At the DFT-LDA level, Ti₂Sn (space group P6₃/mmc) (external pressure of 12 GPa) shows a lowest zone-center optical phonon frequency (negative if imaginary) of 73.95 cm-1.

According to r²SCAN+D3(BJ), ZnSb₂Se (space group R3m) (using the ZnSb₂Te cell parameters) has a lowest zone-center optical phonon frequency (negative if imaginary) of 35.72 cm-1.

At the GGA-PBEsol level, TiPdAu (space group I4mm) (biaxially strained by -0.5% in the (110) plane) shows a lowest zone-center optical phonon frequency (negative if imaginary) of 134.8 cm-1.

According to GGA-PBEsol, BaCaGa4O8 (space group Imm2) (at 10 GPa) has a lowest zone-center optical phonon frequency (negative if imaginary) of 102.7 cm-1, an average ε_∞ of 3.695 and a direction-averaged n(0) of 1.922.

At the MACE-MPA-0 (machine-learned potential) level, LaLuS₂ (space group P4/mmm) shows a lowest zone-center optical phonon frequency (negative if imaginary) of 71.21 cm-1.

According to GGA-PBEsol, La₂NiGaC (space group P4/mmm) has a lowest zone-center optical phonon frequency (negative if imaginary) of 25.92 cm-1.

At the GGA-PBEsol level, Nb₂CuC (space group R-3m) shows a lowest zone-center optical phonon frequency (negative if imaginary) of 108.5 cm-1.

According to PET-OMat-S (machine-learned potential), half-Heusler TiPtGe (under uniaxial strain of +2% in the [001] direction, other dimensions fixed) has a lowest zone-center optical phonon frequency (negative if imaginary) of 179.2 cm-1.

According to GGA-PBEsol, Cd₂Hg₂ZnS₅ (space group I-4m2) ((001) plane strained biaxially by -1.5%, remaining dimensions unchanged) has a lowest zone-center optical phonon frequency (negative if imaginary) of 24.20 cm-1.

According to GGA-PBEsol, VTa₃Nb₂C₆ (space group P3m1) has a lowest zone-center optical phonon frequency (negative if imaginary) of 87.47 cm-1.

At the HSE level, Hf₂RuZn (space group P4/mmm) shows a lowest zone-center optical phonon frequency (negative if imaginary) of 89.10 cm-1.

At the HSEsol+SOC level, CaHOBr (space group P6₃mc) shows a lowest zone-center optical phonon frequency (negative if imaginary) of 50.82 cm-1.

According to MACE-MPA-0 (machine-learned potential), Mn5Co (space group P-62m) has a lowest zone-center optical phonon frequency (negative if imaginary) of 106.9 cm-1.

At the r²SCAN level, In₄BAs₅ (space group Imm2) shows a lowest zone-center optical phonon frequency (negative if imaginary) of 43.55 cm-1.

According to r²SCAN, Ca4SeTe3 (space group Cmmm) (+3% uniaxial strain along [010]) has a lowest zone-center optical phonon frequency (negative if imaginary) of 63.29 cm-1, an average ε_∞ of 5.667 and a direction-averaged n(0) of 2.381.

According to r²SCAN, Zr2N (space group R-3m) has a lowest zone-center optical phonon frequency (negative if imaginary) of 157.9 cm-1.